Calculated properties

| Formula | System | Theory | Remark | Bader charge of Cl (with the core hole, counting its charge) [e] | Adsorbate's gain of Bader electrons with the core hole (which overstates the charge transfer) |
|---|---|---|---|---|---|
| clean Ir(111) surface | Cl atom (bonded to W; Cl-W 2.35 Å) of intact adsorbed WCl6, coverage 0.98 per nm² | r²SCAN on r²SCAN+rVV10 geometries | at best metastable, as a reacted form is lower; a charge-transfer final state, so the main line may lie higher | 0.03 | 0.92 |